DFT results

rSCAN run on ordered ScSb2O4Br0.5Cl0.5 (I4/mmm, No. 139) finished: hole mass (harmonic mean over directions) = 0.716 m_e
DFT-r2SCAN run on cubic potassium hexabromotellurate, uniaxially strained by -3% along [001], zero transverse strain finished: hole mass (harmonic mean over directions) = 1.220 m_e, energy relative to the unstrained cell = 2.171 meV/atom, uniaxial stress, positive in tension = -0.686 GPa